Simulation summary

Sc_Ca (site 1 of 3) in CaSiO3-walstromite (site fraction 1/6) was studied in r2SCAN, where its substitution energy equals 1.73 eV. Within r2SCAN, a (110)-oriented AlTi4Sb surface (C2/m, no. 12) (t_film = 10.2 Å) is found to have a density of states within about 0.2 eV of the Fermi level of 1.159 states/eV per atom. Re_Hg in α-HgS (site fraction 1/12) was studied in DSH (remark: doubtful: the run may have ended in a false, metastable or unconverged electronic or spin state), where its computed widest gap near the Fermi level equals 0.246 eV and its computed gap between filled and empty levels equals 0.000 eV. Measurements on undoped HgS (P3121) find a band gap of 2.0 eV (red form). Within r2SCAN, As_P^0 (next to 4 Ga) in GaInPAs (P-4m2, no. 115) (supercell size: 32 atoms, reference: pure elements) is found to have a formation energy of 0.02 eV. A (11-20) film of LaAuAs (about 9 Å thick (on the ordered crystal's own axes), with Ni for the outermost Au) was studied in r2SCAN, where its density of states within about 0.2 eV of the Fermi level equals 0.451 states/eV per atom. Within r2SCAN+SOC, the (110) surface of MgPd2Sb (Fm-3m) (11.4 Å film) is found to have a surface energy of 0.77 J/m2. Within HSE06, ZnAg2La4Mg (C2/m, no. 12) is found to have a density of states within about 0.4 eV of the Fermi level of 0.895 states/eV per atom. Within r2SCAN, Rh_Ga^0 (site 3 of 3) in Ga4NiRh3Ca2 (P-4m2, no. 115) (30 atoms per supercell) is found to have a mean outward shift of the defect site's first shell of neighbours of -0.036 Å and a largest shift of a host atom of 0.223 Å. Fe_In (next to 2 N and 2 P) in In3NP2 (I-4m2, no. 119) (site fraction 1/15) was studied in TM (remark: doubtful: it includes the strain energy of another functional's geometry), where its substitution energy equals 1.36 eV. Within HSE06, a neutral Bi-on-Cu antisite (4-fold site) in Cu7BiO12 (Im-3) (40-atom cell) is found to have a density of states within about 0.4 eV of the Fermi level of 0.247 states/eV per atom. Within PBEsol, a (100)-oriented HfCu2S3 surface (P2_1/m, no. 11) (t_film = 12.1 Å) is found to have a surface energy of 0.34 J/m2. Within PET-OMat-S (machine-learned potential), a neutral Li interstitial in NbSn2S6 (R-3) (36-atom cell, from the pure elements) (remark: doubtful: it includes the strain energy of another functional's geometry) is found to have a formation energy of -2.20 eV. Within vdW-DF, Y_Ca in CaCl2 (P4_2/mnm, no. 136) (site fraction 1/8) is found to have a net spin moment of the cell of 1 μB and a largest spin moment on one atom of 0.690 μB. WSrO4 (P2/c, no. 13) was studied in HSE06 (remark: doubtful: it includes the strain energy of another functional's geometry), where its formation energy equals -2.62 eV/atom. Experiment gives WSrO4 (tetragonal, I41/a) a formation enthalpy of -1639.7 kJ/mol (298 K). Y_Tl^0 (site 1 of 2) in Tl2YAcSe4 (P2/m, no. 10) (32 atoms per supercell) was studied in LDA, where its net spin moment of the cell equals 0.000 μB and its largest spin moment on one atom equals 0.000 μB. Within HISS, ZnHgC4N4S4 (P1, no. 1) is found to have a computed widest gap near the Fermi level of 4.125 eV and a computed gap between filled and empty levels of 4.125 eV.